Simulation summary

La2Pd6As3 (space group P-62m) by r²SCAN -> occupation n_5d per La atom 2.0, barycentre of the filled part of the La 5d band referenced to the Fermi energy -3.05 eV, occupation n_4f per La atom 0.2, barycentre of the filled part of the La 4f band referenced to the Fermi energy -2.30 eV, occupation n_4d per Pd atom 9.2, barycentre of the filled part of the Pd 4d band referenced to the Fermi energy -3.26 eV
Li1 Na2 Se6 Y3 (space group C2/m) by r2SCAN+rVV10 -> m* of holes at 6° from the a-axis 0.90 mₑ, effective hole mass parallel to b 0.92 mₑ, m* of holes at 6° from the normal to (001) 1.0 mₑ
Pt3 Si4 Ti1 Y2 (space group P-4m2) by r²SCAN -> maximum ρλ over the transport axes 135 ×10⁻¹⁶ Ω m²
Au2 Y3 Zn9 (space group Immm) by r²SCAN -> average volume of yttrium atoms by Bader partitioning 16.0 Å3, average volume of gold atoms by Bader partitioning 24.1 Å3, average volume of zinc atoms by Bader partitioning 17.0 Å3
Cl7 Cs2 K1 Pb2 (space group I4/mmm) by r2SCAN shifted to the HSE06 gap + spin-orbit coupling -> computed offset of the absorption onset above the band gap 0.00 eV, optical absorption edge at 10 μm⁻¹ (direct transitions only) 3.51 eV, α at 589 nm (direct transitions only) 0.00 per μm, theoretical maximum power conversion efficiency of a 0.5 μm thick solar cell from direct absorption 18.0 %
Bi$_{2}$CmO$_{4}$I (space group P4/mmm) by r²SCAN -> abs(C$_{Q}$) for O 4.34 MHz, highest zero-field quadrupole resonance frequency of the O nuclei 1.18 MHz, principal component of the electric field gradient at the iodine site 10.4 ×10²¹ V/m², I quadrupolar asymmetry parameter η$_{Q}$ 0.00, abs(C$_{Q}$) for I 172 MHz, highest zero-field quadrupole resonance frequency of the I nuclei 51.7 MHz
Hf2Ru5AlB2 (space group P4/mbm) by r²SCAN -> abs(C$_{Q}$) for Al 2.85 MHz, highest zero-field quadrupole resonance frequency of the Al nuclei 0.854 MHz, principal component of the electric field gradient at the boron site 0.13 ×10²¹ V/m², B quadrupolar asymmetry parameter η$_{Q}$ 0.29, abs(C$_{Q}$) for B 0.128 MHz, highest zero-field quadrupole resonance frequency of the B nuclei 0.065 MHz
In2 Pd2 Zn1 (space group P-3m1) by r²SCAN -> abs(C$_{Q}$) for Zn 20.1 MHz, highest zero-field quadrupole resonance frequency of the Zn nuclei 6.03 MHz, principal component of the electric field gradient at the indium site -11.2 ×10²¹ V/m², In quadrupolar asymmetry parameter η$_{Q}$ 0.00, abs(C$_{Q}$) for In 208 MHz, highest zero-field quadrupole resonance frequency of the In nuclei 34.7 MHz
In1 O6 Pd1 Ta1 (space group P4$_{2}$nm) by r²SCAN -> principal component of the electric field gradient at the indium site 5.56 ×10²¹ V/m², In quadrupolar asymmetry parameter η$_{Q}$ 0.18, abs(C$_{Q}$) for In 104 MHz, highest zero-field quadrupole resonance frequency of the In nuclei 17.3 MHz, principal component of the electric field gradient at the tantalum site -10.9 ×10²¹ V/m², Ta quadrupolar asymmetry parameter η$_{Q}$ 0.99
Dy3 Li4 S8 Sm1 (space group R-3m) by r²SCAN (remark: 4f levels left out) -> computed VBM–CBM gap 2.3 eV
Zr6TiBi2 (space group P-62m) by r²SCAN -> occupation n_4d per Zr atom 3.1, barycentre of the filled part of the Zr 4d band referenced to the Fermi energy -1.63 eV, occupation n_3d per Ti atom 3.0, barycentre of the filled part of the Ti 3d band referenced to the Fermi energy -1.41 eV, occupation n_6s per Bi atom 1.6, barycentre of the filled part of the Bi 6s band referenced to the Fermi energy -11.84 eV
F12 Rb2 Ru1 Zn3 (space group R-3m) by r²SCAN -> Curie–Weiss θ -0.84 K
B4 K1 Pt4 (space group I4/m) by r²SCAN -> V/N 14 Å^3/atom
Cs2W3O9(TeO3) (space group P63) by r²SCAN -> Pugh's ratio B/G 1.92, longitudinal sound velocity 3.86 km/s, shear wave velocity 2.14 km/s, v$_{m}$ 2.39 km/s, Debye temp. 281 K, κ$_{min}$ 0.71 W m-1 K-1
Au1 C1 La2 Mn1 (space group P4/mmm) by r²SCAN -> partial DOS of La 5d states at E$_{F}$ per eV and La atom 0.87, partial DOS of La 4f states at E$_{F}$ per eV and La atom 0.079, partial DOS of Mn 3d states at E$_{F}$ per eV and Mn atom 0.43, partial DOS of Au 5d states at E$_{F}$ per eV and Au atom 0.11, partial DOS of C 2p states at E$_{F}$ per eV and C atom 0.077
Co5 Mn4 Zn1 (space group P4/mmm) by r²SCAN -> formation energy from the elements -0.1 eV/atom
C$_{14}$H$_{17}$N$_{3}$O$_{4}$S (space group P-1) by r2SCAN+rVV10 -> C–S nearest-neighbor distance 1.70 Å
Co5 Mg1 Zn7 (space group Imm2) by r²SCAN -> V/N 13 Å^3/atom
Au4 Br3 Cs8 H1 (space group R-3m) by r2SCAN+rVV10 -> Cs–H nearest-neighbor distance 3.42 Å, Cs–Au nearest-neighbor distance 3.55 Å, Cs–Br nearest-neighbor distance 3.56 Å
SrB4O7 (space group Pmn21) by r²SCAN -> elastic constant C$_{11}$ 305 GPa, elastic constant C$_{12}$ 84.0 GPa, elastic constant C$_{13}$ 66.3 GPa, elastic constant C$_{22}$ 351 GPa, elastic constant C$_{23}$ 55.7 GPa, elastic constant C$_{33}$ 376 GPa
Ag3Te2S (space group Cmcm) by r2SCAN+rVV10 -> reflection dip wavelength λ$_{dip}$ 460 nm, reflectance R(λ$_{dip}$) 22 %
CsLiNp2Se4 (space group Cmcm) by r2SCAN+rVV10 -> abs(C$_{Q}$) for Li 0.062 MHz, highest zero-field quadrupole resonance frequency of the Li nuclei 0.031 MHz
B4 Co4 Lu1 (space group P4$_{2}$/nmc) by r²SCAN -> computed VBM–CBM gap 0.0 eV
Cr1 Pd3 (space group I4/mmm) by r²SCAN -> formation energy from the elements -0.1 eV/atom